low-cristobalite SiO2(101) (single-silanol coverage: 4.9 nm⁻²), band of the bend of OH bonded to Si (the higher in wavenumber of 2 such; one mode per cell) at the reacting site after the step O-HfBr3* + H2O → O-HfBr2(OH)* + HBr (earlier: HfBr4 binds at O-H and loses Br as HBr), cell area 1.6 nm²
functional: r²SCAN+rVV10
remark: not checked against measurements; the product may have lower forms
infrared intensity (per cell, field normal to the surface): 7.2 km/mol